Relaxed structures from a DFT study of a Si vacancy near the interface of SiO2 on Si0.75Ge0.25(001) strained to Si

They can include metastable forms and reference structures, such as a clean host or a free molecule. Learned potentials proposed many of the starting structures, and made any amorphous part.

A periodic cell (Ge20H6O69Si112, charge -1, net moment 1 μB), relaxed in HSE06:
207
Lattice="10.8886 0 0 0 10.8886 0 0.5327 0.1803 30.2467" pbc="T T T"
O 2.868 8.206 0.178
O 8.363 2.735 0.281
Si 4.452 4.161 0.644
Si 1.709 7.116 0.624
Si 1.32 1.287 0.718
Si 3.98 9.33 0.667
Si 7.287 1.587 0.783
Si 7.513 7.399 0.809
Si 9.202 9.132 0.786
Si 9.473 3.794 0.891
Si 2.874 5.445 1.878
Si 2.858 0.048 1.994
Si 8.369 5.545 2.019
Si 0.155 8.222 1.993
Si 5.634 8.225 1.977
Si 5.725 2.802 2.062
Si 8.341 10.881 2.12
Si 0.092 2.61 2.201
Si 4.261 1.428 3.33
Si 1.559 4.083 3.33
Si 4.262 6.8 3.298
Si 7.043 4.168 3.43
Si 9.764 6.83 3.401
Si 1.524 9.565 3.38
Si 6.911 9.577 3.43
Si 9.664 1.298 3.559
Si 2.939 2.786 4.724
Si 2.934 8.198 4.691
Si 8.372 8.225 4.723
Ge 5.565 0.057 4.801
Si 8.366 2.784 4.812
Ge 0.208 5.432 4.777
Ge 5.595 5.475 4.784
Ge 0.189 10.842 4.877
Ge 1.604 1.417 6.175
Ge 6.985 1.435 6.206
Si 4.247 4.097 6.184
Si 9.729 4.091 6.202
Ge 1.598 6.854 6.159
Ge 7.031 6.88 6.158
Si 4.227 9.533 6.167
Si 9.671 9.502 6.228
Si 8.389 5.482 7.544
Si 5.641 8.24 7.539
Si 0.198 2.747 7.563
Si 5.609 2.787 7.583
Si 2.933 5.468 7.568
Si 0.187 8.185 7.563
Si 2.943 10.913 7.573
Si 8.351 10.914 7.578
Si 4.289 1.407 8.946
Si 9.71 1.403 8.924
Si 1.575 4.078 8.911
Si 7.025 4.131 8.896
Si 9.725 6.838 8.93
Si 4.304 6.864 8.888
Si 1.563 9.552 8.902
Si 6.983 9.577 8.95
Si 2.996 8.256 10.241
Si 2.935 2.755 10.305
Si 8.383 2.809 10.273
Ge 0.2 5.429 10.293
Ge 5.645 5.473 10.291
Si 8.371 8.22 10.276
Ge 11.054 10.882 10.303
Ge 5.651 0.08 10.391
Ge 1.697 6.814 11.593
Ge 1.578 1.379 11.713
Si 4.297 4.09 11.69
Si 9.699 4.111 11.722
Ge 7.021 6.87 11.717
Si 9.705 9.502 11.712
Si 4.222 9.608 11.747
Ge 7.106 1.494 11.794
Si 0.249 8.084 12.913
Si 11.087 2.769 13.055
Si 3.04 5.493 13.058
Si 8.36 5.465 13.12
Si 5.65 8.295 13.053
Si 5.607 2.814 13.151
Si 2.802 10.848 13.201
Si 8.482 10.919 13.161
Si 1.628 4.121 14.33
Si 9.796 6.833 14.365
Si 4.303 6.977 14.424
Si 1.224 9.497 14.448
Si 7.05 9.588 14.426
Si 4.225 1.4 14.47
Si 9.793 1.466 14.536
Si 6.949 4.213 14.544
Si 9.262 8.968 15.129
Ge 11.111 5.41 15.743
Si 2.723 8.189 15.701
O 10.742 0.935 15.819
Si 8.279 2.723 15.786
Si 2.96 2.867 15.819
Ge 5.781 5.839 15.941
Ge 5.564 10.883 15.856
O 1.998 2.051 16.911
Si 9.983 3.744 16.991
Si 0.389 1.839 17.091
Si 4.136 4.54 17.088
Si 1.771 6.556 17.111
Si 3.923 9.61 17.08
Si 7.223 1.085 17.17
Si 8.623 9.139 17.325
O 2.94 5.527 17.655
Ge 6.957 7.34 17.687
H 3.026 10.596 17.744
O 8.129 10.684 17.664
O 4.928 3.871 18.351
H 9.71 4.138 18.381
O 0.989 7.156 18.414
O 10.993 1.092 18.522
O 6.771 1.962 18.482
O 9.748 8.787 18.474
Si 5.209 8.56 18.693
Si 6.246 3.35 19.121
O 7.429 4.463 19.185
Si 10.529 7.562 19.193
O 9.536 6.281 19.317
Si 7.924 6 19.463
O 5.792 9.857 19.537
O 4.562 7.571 19.839
Si 10.846 1.193 20.127
O 0.671 2.561 20.619
O 5.769 3.049 20.623
O 10.992 8.102 20.649
O 9.291 1.19 20.655
O 0.64 10.753 20.789
Si 5.571 10.394 21.04
O 4.556 0.753 21.138
O 7.689 6.294 21.058
O 3.188 2.962 21.237
Si 4.472 7.67 21.448
Si 4.633 2.325 21.497
Si 10.898 9.451 21.526
Si 1.664 3.308 21.649
O 1.506 4.941 21.582
O 6.999 10.9 21.58
Si 8.563 0.286 21.798
O 2.95 7.272 21.812
O 9.332 9.753 21.827
O 4.908 9.174 21.893
O 5.436 6.642 22.236
Si 2.207 6.042 22.545
Si 6.935 6.097 22.467
O 6.921 4.535 22.91
O 0.763 9.199 22.933
O 5.113 2.538 23.028
O 1.277 2.746 23.117
O 8.697 1.007 23.237
O 3.333 5.218 23.361
O 1.171 6.675 23.608
O 7.606 6.947 23.675
H 1.696 3.125 23.892
Si 6.125 3.488 23.855
Si 0.587 8.1 24.103
O 9.924 7.872 24.41
Si 8.07 1.223 24.702
O 7.13 2.54 24.688
O 5.257 4.362 24.902
Si 3.845 5.13 24.876
Si 8.554 7.254 24.945
O 7.211 10.795 25.143
O 1.308 8.619 25.439
O 4.022 6.602 25.511
O 2.691 4.242 25.579
O 9.305 1.499 25.712
O 8.82 5.868 25.754
O 7.925 8.366 25.95
O 5.421 8.86 25.959
H 2.769 10.602 26.002
Si 6.871 9.577 26.165
O 0.752 2.694 26.414
Si 4.508 7.681 26.617
Si 2.088 9.443 26.59
Si 10.133 2.259 26.864
Si 2.019 3.582 26.879
O 9.358 3.646 27.22
Si 8.993 5.231 27.232
O 3.197 8.418 27.221
O 3.123 2.652 27.598
O 5.31 4.169 27.656
O 5.35 6.845 27.733
O 1.045 9.974 27.711
O 6.914 10.228 27.652
O 1.611 4.786 27.859
O 5.368 1.478 28.016
O 7.595 5.43 28.009
O 10.188 6.05 27.984
O 10.304 1.189 28.074
Si 4.575 2.858 28.274
Si 6.018 5.483 28.311
Si 6.172 0.27 28.749
Si 0.592 5.558 28.837
Si 11.03 10.796 28.774
O 1.42 6.752 29.543
O 9.962 9.779 29.45
H 7.775 7.329 29.621
O 5.147 10.224 29.579
O 7.252 0.975 29.715
O 4.435 3.183 29.852
O 10.942 4.498 29.912
O 5.79 5.411 29.919
O 1.032 0.409 30.017
H 2.423 2.451 30.047

A periodic cell (Ge20H6O69Si112, charge -2), relaxed in HSE06:
207
Lattice="10.8886 0 0 0 10.8886 0 0.5327 0.1803 30.2467" pbc="T T T"
O 2.873 8.206 0.17
O 8.368 2.735 0.275
Si 1.716 7.116 0.631
Si 1.33 1.29 0.724
Si 4.459 4.16 0.654
Si 3.985 9.328 0.671
Si 7.295 1.589 0.789
Si 7.523 7.402 0.814
Si 9.21 9.133 0.793
Si 9.478 3.792 0.895
Si 2.88 5.445 1.885
Si 2.867 0.047 1.996
Si 8.377 5.544 2.022
Si 0.163 8.223 1.999
Si 5.64 8.225 1.978
Si 5.733 2.802 2.069
Si 8.348 10.881 2.125
Si 0.096 2.607 2.203
Si 4.269 1.425 3.335
Si 1.565 4.079 3.333
Si 4.272 6.8 3.303
Si 7.055 4.166 3.436
Si 9.771 6.828 3.405
Si 1.537 9.564 3.384
Si 6.918 9.575 3.431
Si 9.672 1.296 3.566
Si 2.946 2.782 4.727
Si 2.944 8.195 4.697
Si 8.378 8.223 4.721
Ge 5.572 0.052 4.806
Si 8.373 2.782 4.819
Ge 0.213 5.427 4.782
Ge 5.606 5.474 4.791
Ge 0.201 10.84 4.881
Ge 1.613 1.419 6.187
Ge 6.992 1.431 6.211
Si 4.254 4.093 6.186
Si 9.734 4.087 6.212
Ge 1.605 6.851 6.164
Ge 7.041 6.883 6.168
Si 4.233 9.53 6.177
Si 9.679 9.498 6.225
Si 0.203 2.747 7.576
Si 5.612 2.783 7.586
Si 2.941 5.46 7.57
Si 8.393 5.478 7.553
Si 0.187 8.18 7.564
Si 5.649 8.239 7.55
Si 2.95 10.908 7.583
Si 8.367 10.908 7.575
Si 9.713 1.4 8.929
Si 1.587 4.075 8.921
Si 7.032 4.121 8.898
Si 9.735 6.829 8.939
Si 4.307 6.857 8.89
Si 1.559 9.549 8.9
Si 4.304 1.396 8.954
Si 7.01 9.573 8.951
Si 2.99 8.25 10.231
Si 2.937 2.738 10.308
Si 8.378 2.795 10.277
Ge 0.218 5.432 10.311
Ge 5.647 5.464 10.293
Si 8.39 8.216 10.284
Ge 11.044 10.871 10.312
Ge 5.689 0.082 10.389
Ge 1.69 6.839 11.623
Ge 1.585 1.357 11.72
Si 4.292 4.08 11.689
Si 9.705 4.095 11.714
Ge 7.027 6.867 11.716
Si 9.715 9.486 11.742
Si 4.232 9.613 11.7
Ge 7.141 1.474 11.839
Si 0.289 8.136 12.975
Si 5.606 8.275 13.02
Si 11.072 2.738 13.056
Si 5.605 2.811 13.148
Si 3.03 5.477 13.053
Si 8.378 5.46 13.108
Si 2.834 10.812 13.178
Si 8.49 10.825 13.245
Si 1.602 4.114 14.321
Si 4.303 6.948 14.417
Si 9.789 6.852 14.354
Si 6.924 9.562 14.442
Si 4.202 1.408 14.451
Si 9.782 1.435 14.549
Si 6.96 4.209 14.527
Si 1.264 9.591 14.501
Si 9.149 8.979 15.041
Ge 11.094 5.419 15.73
Si 2.737 8.187 15.655
Si 8.273 2.716 15.77
Si 2.94 2.87 15.803
O 10.701 0.938 15.862
Ge 5.793 5.824 15.921
Ge 5.499 10.898 15.87
O 1.985 2.063 16.913
Si 9.966 3.757 16.98
Si 0.376 1.859 17.098
Si 4.131 4.54 17.062
Si 1.775 6.567 17.074
Si 3.888 9.591 17.091
Si 7.2 1.088 17.15
Si 8.604 9.148 17.262
O 2.941 5.535 17.63
O 8.105 10.684 17.645
Ge 6.952 7.346 17.66
H 2.962 10.533 17.78
O 4.914 3.874 18.34
H 9.682 4.153 18.367
O 0.992 7.157 18.389
O 9.751 8.792 18.398
O 10.99 1.12 18.54
O 6.765 1.966 18.476
Si 5.207 8.558 18.681
Si 6.237 3.357 19.101
Si 10.523 7.578 19.14
O 7.416 4.473 19.184
O 9.526 6.302 19.301
Si 7.913 6.015 19.441
O 5.798 9.85 19.541
O 4.575 7.569 19.846
Si 10.835 1.213 20.136
O 0.654 2.576 20.65
O 5.761 3.057 20.611
O 10.981 8.128 20.601
O 9.28 1.205 20.664
O 0.63 10.774 20.8
O 7.689 6.299 21.049
Si 5.568 10.397 21.033
O 4.551 0.756 21.131
O 3.183 2.963 21.244
Si 4.481 7.676 21.448
Si 4.633 2.328 21.484
Si 10.885 9.456 21.5
O 1.51 4.951 21.589
O 6.989 10.913 21.59
Si 1.663 3.317 21.662
Si 8.555 0.288 21.795
O 2.959 7.28 21.821
O 9.319 9.753 21.813
O 4.907 9.182 21.899
O 5.442 6.652 22.249
Si 2.214 6.051 22.547
Si 6.944 6.102 22.457
O 6.927 4.541 22.908
O 0.749 9.19 22.908
O 5.118 2.541 23.018
O 1.29 2.768 23.14
O 8.704 0.997 23.243
O 3.337 5.222 23.365
O 1.177 6.68 23.613
O 7.623 6.946 23.669
Si 6.129 3.489 23.844
H 1.72 3.154 23.906
Si 0.591 8.109 24.093
O 9.933 7.878 24.426
Si 8.073 1.224 24.702
O 7.133 2.54 24.68
O 5.261 4.357 24.899
Si 3.852 5.129 24.877
Si 8.559 7.256 24.944
O 7.211 10.798 25.15
O 1.325 8.647 25.416
O 4.032 6.599 25.515
O 2.697 4.242 25.581
O 9.306 1.504 25.713
O 8.824 5.871 25.756
O 7.923 8.366 25.948
O 5.421 8.863 25.966
H 2.792 10.61 26.017
Si 6.872 9.579 26.17
O 0.757 2.696 26.419
Si 4.511 7.68 26.622
Si 2.096 9.451 26.587
Si 10.137 2.26 26.866
Si 2.025 3.584 26.883
O 9.362 3.649 27.218
Si 8.998 5.235 27.234
O 3.194 8.413 27.217
O 3.131 2.654 27.598
O 5.317 4.171 27.657
O 5.354 6.846 27.737
O 1.045 9.978 27.7
O 6.92 10.229 27.656
O 1.617 4.79 27.859
O 5.375 1.478 28.016
O 7.6 5.432 28.009
O 10.196 6.051 27.982
O 10.306 1.189 28.073
Si 4.583 2.859 28.278
Si 6.022 5.484 28.317
Si 6.177 0.271 28.756
Si 0.598 5.558 28.843
Si 11.039 10.798 28.775
O 1.426 6.751 29.546
O 9.975 9.781 29.453
H 7.786 7.331 29.625
O 5.149 10.222 29.576
O 7.256 0.977 29.718
O 4.444 3.184 29.854
O 10.943 4.493 29.907
O 5.796 5.409 29.922
O 1.053 0.418 30.002
H 2.433 2.459 30.056

A periodic cell (Ge20H6O69Si112, charge -2), relaxed in HSE06:
207
Lattice="10.8886 0 0 0 10.8886 0 0.5327 0.1803 30.2467" pbc="T T T"
O 2.847 8.2 0.162
O 8.343 2.722 0.274
Si 1.688 7.111 0.62
Si 3.964 9.324 0.646
Si 1.315 1.286 0.717
Si 4.449 4.136 0.659
Si 7.271 1.577 0.791
Si 7.499 7.391 0.79
Si 9.189 9.124 0.768
Si 9.457 3.786 0.871
Si 2.849 5.426 1.86
Si 2.843 0.035 1.985
Si 8.349 5.532 2.001
Si 0.132 8.211 1.988
Si 5.614 8.21 1.954
Si 5.709 2.78 2.076
Si 8.319 10.859 2.111
Si 0.07 2.599 2.186
Si 4.238 1.405 3.331
Si 1.535 4.066 3.318
Si 4.237 6.782 3.273
Si 7.028 4.156 3.422
Si 9.737 6.811 3.393
Si 1.501 9.553 3.367
Si 6.886 9.554 3.42
Si 9.639 1.279 3.538
Si 2.906 2.762 4.716
Si 2.904 8.172 4.668
Si 8.334 8.192 4.718
Si 8.34 2.758 4.794
Ge 0.179 5.407 4.765
Ge 5.561 5.453 4.763
Ge 5.536 10.916 4.795
Ge 0.151 10.82 4.86
Ge 1.572 6.827 6.142
Si 4.187 9.5 6.147
Ge 1.554 1.398 6.158
Ge 6.959 1.409 6.188
Si 4.218 4.075 6.168
Si 9.697 4.058 6.184
Ge 6.984 6.846 6.153
Si 9.643 9.469 6.211
Si 8.344 5.432 7.522
Si 0.153 8.142 7.549
Si 5.58 8.199 7.531
Si 2.876 10.87 7.535
Si 0.156 2.723 7.56
Si 5.578 2.759 7.562
Si 2.904 5.442 7.555
Si 8.315 10.876 7.555
Si 4.215 1.372 8.875
Si 9.668 1.36 8.906
Si 1.536 4.068 8.898
Si 6.988 4.091 8.896
Si 4.249 6.832 8.907
Si 9.682 6.783 8.898
Si 1.524 9.505 8.897
Si 6.941 9.531 8.915
Si 8.319 8.15 10.234
Si 2.902 2.728 10.26
Si 8.34 2.748 10.27
Ge 11.037 5.396 10.293
Ge 5.627 5.459 10.294
Si 2.919 8.202 10.283
Ge 11 10.826 10.284
Ge 5.543 10.907 10.292
Ge 1.549 1.333 11.645
Ge 6.947 1.417 11.684
Si 4.254 4.067 11.652
Si 9.666 4.051 11.712
Ge 1.552 6.821 11.664
Ge 7.024 6.825 11.747
Si 9.622 9.443 11.667
Si 4.235 9.533 11.74
Si 11.051 2.67 13.011
Si 2.971 5.45 13.019
Si 10.925 8.034 13.034
Si 8.223 10.796 12.986
Si 5.583 2.8 13.108
Si 8.435 5.469 13.141
Si 5.701 8.29 13.108
Si 2.832 10.855 13.117
Si 9.627 1.242 14.24
Si 1.567 4.063 14.286
Si 4.197 1.409 14.424
Si 4.315 6.901 14.353
Si 1.358 9.427 14.351
Si 6.999 4.158 14.475
Si 9.527 6.959 14.614
Si 7.099 9.494 14.614
Si 8.313 2.572 15.641
Ge 11.041 5.372 15.647
Si 10.526 10.43 15.615
Si 2.782 8.11 15.667
Si 2.989 2.911 15.757
Ge 5.503 10.888 15.796
Ge 5.847 5.818 15.861
Si 8.718 9.225 16.75
Si 10.047 3.553 16.825
O 0.345 0.32 16.885
O 2.17 2.184 17.003
Si 4.193 4.55 16.981
Si 1.762 6.466 17.01
Si 7.206 1.054 17.083
Si 3.927 9.58 17.053
Si 0.631 1.825 17.387
Ge 7.081 7.396 17.473
O 8.132 10.651 17.492
O 2.975 5.497 17.567
H 2.969 10.488 17.739
O 9.75 8.677 18.007
O 4.945 3.822 18.236
H 9.62 3.967 18.176
O 1.024 7.11 18.313
O 6.823 1.948 18.418
Si 5.323 8.566 18.602
Si 10.493 7.583 18.918
O 0.452 1.729 18.992
Si 6.265 3.34 19.023
O 7.425 4.474 19.081
O 9.555 6.268 19.157
Si 7.943 6.016 19.317
O 5.847 9.876 19.487
O 4.701 7.555 19.768
O 10.893 8.211 20.369
Si 10.866 1.351 20.453
O 5.751 3.077 20.531
O 9.252 1.222 20.708
O 7.744 6.284 20.944
O 0.596 10.792 20.865
Si 5.562 10.418 20.972
O 4.552 0.782 21.065
O 3.167 2.961 21.261
Si 4.644 2.351 21.436
O 0.514 2.549 21.372
Si 4.546 7.674 21.367
Si 10.818 9.422 21.406
O 6.954 10.94 21.601
O 3.034 7.229 21.746
O 9.252 9.702 21.742
Si 8.527 0.255 21.793
O 1.54 4.933 21.82
O 4.883 9.201 21.815
Si 1.765 3.318 21.997
O 5.539 6.71 22.201
Si 7.031 6.123 22.372
Si 2.336 6.077 22.626
O 0.686 9.068 22.79
O 6.977 4.572 22.86
O 5.175 2.574 22.959
O 8.751 0.888 23.265
O 3.505 5.27 23.404
O 1.747 2.813 23.528
O 7.755 6.96 23.573
O 1.389 6.748 23.747
Si 6.198 3.503 23.791
Si 0.657 8.142 24.095
H 2.219 3.299 24.204
O 10.041 7.815 24.526
O 7.212 2.546 24.603
Si 8.113 1.211 24.695
O 5.37 4.333 24.914
Si 3.98 5.136 24.922
Si 8.602 7.247 24.914
O 7.212 10.829 25.186
O 1.389 8.873 25.325
O 2.803 4.267 25.631
O 4.145 6.595 25.567
O 9.346 1.503 25.704
O 8.771 5.854 25.743
O 7.933 8.372 25.886
O 5.434 8.889 26.017
Si 6.898 9.584 26.175
H 2.899 10.7 26.167
O 0.775 2.741 26.437
Si 2.14 9.522 26.596
Si 4.537 7.7 26.672
Si 10.158 2.275 26.858
Si 2.056 3.606 26.898
O 9.349 3.644 27.21
Si 8.98 5.228 27.217
O 3.178 8.405 27.203
O 3.134 2.649 27.621
O 5.3 4.192 27.673
O 1.048 9.981 27.704
O 6.957 10.212 27.676
O 5.36 6.881 27.817
O 1.643 4.815 27.869
O 10.191 6.046 27.945
O 5.395 1.479 27.992
O 7.597 5.429 28.022
O 10.322 1.205 28.071
Si 4.595 2.854 28.276
Si 6.023 5.493 28.346
Si 6.176 0.261 28.742
Si 0.581 5.561 28.824
Si 11.034 10.802 28.767
O 9.961 9.785 29.437
O 1.381 6.763 29.543
H 7.763 7.327 29.601
O 5.124 10.22 29.55
O 7.234 0.964 29.726
O 4.464 3.151 29.858
O 10.914 4.489 29.879
O 1.038 0.406 30.01
O 5.808 5.387 29.951
H 2.425 2.454 30.053

A periodic cell (Ge20H6O69Si112, charge -1, net moment 1 μB), relaxed in HSE06:
207
Lattice="10.8886 0 0 0 10.8886 0 0.5327 0.1803 30.2467" pbc="T T T"
O 2.837 8.198 0.159
O 8.338 2.719 0.266
Si 1.68 7.107 0.608
Si 3.955 9.322 0.636
Si 1.302 1.284 0.716
Si 4.436 4.127 0.651
Si 7.266 1.574 0.779
Si 7.482 7.384 0.773
Si 9.172 9.114 0.752
Si 9.452 3.784 0.856
Si 2.839 5.422 1.849
Si 5.601 8.205 1.941
Si 2.834 0.032 1.974
Si 8.335 5.528 1.981
Si 0.117 8.205 1.971
Si 5.699 2.772 2.065
Si 8.31 10.853 2.096
Si 0.062 2.604 2.181
Si 4.226 1.4 3.318
Si 1.524 4.069 3.308
Si 4.225 6.778 3.258
Si 1.486 9.549 3.35
Si 7.015 4.151 3.405
Si 9.721 6.807 3.372
Si 6.872 9.55 3.4
Si 9.629 1.275 3.521
Si 2.887 8.166 4.649
Si 2.892 2.757 4.698
Ge 0.16 5.405 4.747
Ge 5.547 5.446 4.745
Si 8.315 8.186 4.695
Si 8.325 2.751 4.776
Ge 0.135 10.813 4.843
Ge 5.521 10.907 4.775
Ge 1.537 1.394 6.136
Si 4.201 4.07 6.148
Ge 1.551 6.824 6.12
Ge 6.967 6.842 6.132
Si 4.171 9.495 6.126
Ge 6.941 1.401 6.166
Si 9.68 4.054 6.163
Si 9.618 9.462 6.187
Si 0.139 2.719 7.537
Si 5.556 2.747 7.536
Si 2.878 5.433 7.529
Si 8.323 5.424 7.498
Si 11.015 8.135 7.522
Si 5.56 8.192 7.508
Si 2.858 10.865 7.51
Si 8.294 10.868 7.533
Si 4.191 1.367 8.854
Si 9.65 1.356 8.877
Si 1.519 4.058 8.88
Si 6.965 4.079 8.864
Si 4.222 6.823 8.875
Si 9.664 6.77 8.874
Si 1.495 9.502 8.858
Si 6.917 9.524 8.893
Si 2.881 2.719 10.248
Si 8.315 2.735 10.239
Si 8.299 8.138 10.201
Si 2.876 8.192 10.236
Ge 5.587 5.433 10.251
Ge 11.015 5.38 10.275
Ge 10.995 10.836 10.252
Ge 5.515 10.901 10.27
Ge 1.525 1.339 11.645
Si 4.229 4.058 11.642
Ge 1.54 6.799 11.638
Si 9.608 9.453 11.609
Ge 6.918 1.417 11.657
Si 9.648 4.023 11.687
Ge 6.974 6.809 11.68
Si 4.164 9.536 11.687
Si 8.204 10.782 12.931
Si 11.018 2.655 13.031
Si 2.948 5.438 13.018
Si 10.93 8.069 12.974
Si 5.617 8.262 13.005
Si 5.56 2.79 13.1
Si 8.356 5.423 13.071
Si 2.806 10.855 13.118
Si 9.581 1.203 14.239
Si 1.544 4.062 14.3
Si 4.303 6.892 14.34
Si 4.211 1.376 14.432
Si 1.34 9.411 14.353
Si 7.078 9.391 14.445
Si 6.974 4.144 14.479
Si 9.537 6.894 14.456
Si 8.315 2.573 15.641
Si 10.524 10.424 15.634
Ge 11.021 5.402 15.699
Si 2.785 8.112 15.661
Si 3.014 2.922 15.777
Ge 5.584 10.825 15.778
Ge 5.876 5.855 15.86
O 0.408 0.356 16.83
Si 10.042 3.553 16.844
O 2.198 2.233 17.045
Si 4.213 4.588 16.993
Si 1.768 6.505 17.039
Si 3.963 9.567 17.031
Si 7.225 1.076 17.104
Si 8.865 9.288 17.064
Si 0.659 1.844 17.399
Ge 7.149 7.438 17.496
O 2.97 5.511 17.559
O 8.181 10.715 17.599
H 3.041 10.52 17.705
H 9.599 3.947 18.196
O 4.954 3.881 18.259
O 9.843 8.784 18.312
O 6.8 1.989 18.402
O 1.07 7.151 18.363
Si 5.353 8.584 18.604
O 0.448 1.685 18.986
Si 6.274 3.382 19.036
O 7.441 4.514 19.071
Si 10.588 7.577 19.093
O 9.616 6.276 19.208
Si 7.997 6.034 19.348
O 5.852 9.905 19.467
O 4.758 7.546 19.748
Si 10.896 1.323 20.466
O 5.781 3.106 20.541
O 11.017 8.127 20.558
O 9.285 1.193 20.72
O 0.639 10.767 20.872
O 7.769 6.303 20.957
Si 5.584 10.424 20.971
O 4.596 0.802 21.065
O 3.197 2.971 21.25
Si 4.673 2.369 21.446
O 0.552 2.539 21.352
Si 4.566 7.668 21.351
Si 10.885 9.423 21.502
O 6.992 10.897 21.589
O 3.054 7.216 21.706
Si 8.559 0.231 21.811
O 1.557 4.929 21.811
O 4.887 9.202 21.786
O 9.304 9.685 21.77
Si 1.794 3.317 21.991
O 5.557 6.712 22.19
Si 7.048 6.133 22.389
Si 2.352 6.081 22.612
O 7 4.58 22.863
O 0.735 9.16 22.909
O 5.199 2.588 22.965
O 8.756 0.885 23.272
O 3.52 5.287 23.401
O 1.776 2.801 23.515
O 7.76 6.977 23.583
O 1.403 6.766 23.716
Si 6.219 3.517 23.804
Si 0.679 8.139 24.148
H 2.234 3.287 24.203
O 10.054 7.794 24.523
O 7.229 2.553 24.611
Si 8.117 1.208 24.704
O 5.383 4.354 24.914
Si 3.984 5.142 24.925
Si 8.612 7.248 24.927
O 7.207 10.829 25.182
O 1.395 8.793 25.423
O 2.809 4.255 25.614
O 4.126 6.595 25.587
O 9.351 1.486 25.712
O 8.761 5.85 25.747
O 7.957 8.383 25.892
O 5.45 8.871 26.003
Si 6.904 9.582 26.174
H 2.898 10.679 26.161
O 0.78 2.731 26.419
Si 2.163 9.507 26.646
Si 4.556 7.696 26.685
Si 10.168 2.266 26.857
Si 2.056 3.599 26.883
O 9.361 3.636 27.205
Si 8.982 5.216 27.218
O 3.223 8.416 27.257
O 3.131 2.643 27.611
O 5.298 4.185 27.672
O 6.953 10.209 27.673
O 5.39 6.872 27.815
O 1.084 9.987 27.754
O 1.639 4.81 27.85
O 10.19 6.044 27.94
O 5.389 1.474 27.986
O 7.605 5.4 28.035
O 10.337 1.203 28.074
Si 4.589 2.847 28.27
Si 6.031 5.478 28.348
Si 6.17 0.258 28.735
Si 0.582 5.555 28.81
Si 11.027 10.797 28.783
O 9.94 9.773 29.42
O 1.384 6.756 29.53
O 5.118 10.219 29.546
H 7.744 7.323 29.585
O 7.229 0.962 29.718
O 4.446 3.144 29.853
O 10.919 4.483 29.871
H 2.401 2.427 30.018
O 5.804 5.376 29.952
O 0.984 0.392 30.063
